DFT results

## MnBi$_{2}$VO$_{6}$ (C2/c)
PBE+U results
magnetic moment: 0.60 μB/atom

## MnFe2Co2 (Fmmm), -2% biaxial strain in the (001) plane
PBE results
magnetic moment: 1.75 μB/atom

## FeCo$_{2}$Pd (Pmm2)
PBEsol results
magnetic moment: 1.58 μB/atom

## MnFePd$_{3}$Ni$_{3}$ (P-4m2), -0.5% axial strain in the [110] direction
PBEsol results
magnetic moment: 1.22 μB/atom

## AgCrS$_{2}$ (P-3m1), constrained to the NaCrS$_{2}$ lattice
PBEsol results
magnetic moment: 0.75 μB/atom

## PdCo2Ni (P21/m), +2% biaxial strain in the (100) plane
PBEsol results
magnetic moment: 1.09 μB/atom

## VNbO$_{4}$ (Cmmm), biaxially strained by +3% in the (001) plane, cell otherwise fixed
r2SCAN results
magnetic moment: 0.33 μB/atom

## LiCo2P2O8 (C2)
PBE+U results
magnetic moment: 0.00 μB/atom

## FeCo$_{2}$Pt (P-6m2)
PBEsol results
magnetic moment: 1.54 μB/atom

## HfCoSi$_{2}$ (Immm)
PBE results
magnetic moment: 0.00 μB/atom

## Cs6Mn2O5 (P42/mnm)
r2SCAN results
magnetic moment: 0.00 μB/atom

## CoFe (Cmmm)
r2SCAN results
magnetic moment: 2.34 μB/atom
experimental value: CoFe (Pm-3m): saturation moment per atom = 2.5 μB (0 K)

## Bi$_{2}$CoNiO$_{6}$ (C2/c)
PBE+U results
magnetic moment: 0.30 μB/atom

## V$_{2}$TaMoS$_{8}$ (P-6m2), +0.75% biaxial strain parallel to (0001)
PBE+D3(BJ) results
magnetic moment: 0.16 μB/atom

## MnFePt$_{2}$ (Pmmm), +1.6% axial strain in the [010] direction
LDA results
magnetic moment: 0.00 μB/atom

## ErNbO₄ (Cmmm, No. 65)
PBE results
magnetic moment: 0.50 μB/atom